- Ba2NH in P-3m1, C substituting for N, 1 in 9: r²SCAN substitution energy 3.69 eV
- Bi2Sc2Rb2Se in I4/mmm, neutral O interstitial defect (O_{i}), 35-atom cell: GGA-PBEsol density of states within about 0.4 eV of the Fermi level 0.257 states/eV per atom
- Pd2ZrBaSb2(11-20) in P-3m1, 9.1 Å film: r2SCAN+SOC ionization energy 3.56 eV
- Ti5Ge3O in P63/mcm: mBEEF density of states within about 0.4 eV of the Fermi level 0.537 states/eV per atom
- Pt9YCa2 in C2/m: r²SCAN density of states within about 0.4 eV of the Fermi level 0.584 states/eV per atom
- ZnNiPdSr(11-20) in R3m, 6.4 Å film: DFT-LDA computed band gap 0.00 eV
- rock-salt yttrium phosphide, S replacing P (SP), 1 in 16: DFT-LDA (remark: doubtful: it includes the strain energy of another functional's geometry) substitution energy -2.00 eV
- Sn3AuSb(001) in P21/c, 11.9 Å film: r2SCAN+rVV10 (remark: doubtful) density of states within about 0.2 eV of the Fermi level 0.478 states/eV per atom
- Pd8VTi3 in C2/m: r²SCAN formation energy -0.57 eV/atom
- Sr3MnN3 in P63/m, P substituting for N, 1 in 12: r²SCAN substitution energy 0.71 eV
- CuAg2 in P4/mmm, neutral antisite Ag on the Cu sublattice (AgCu), 24-atom cell: r²SCAN density of states within about 0.4 eV of the Fermi level 0.259 states/eV per atom
- Ni4CoFe2(110) in I4/mmm, 5.2 Å film: GGA-PBEsol work function 4.91 eV